Q: What does DFT (r2SCAN) give for ScEuGe (I4/mmm)?
A: The calculated band gap E_g is 0.00 eV.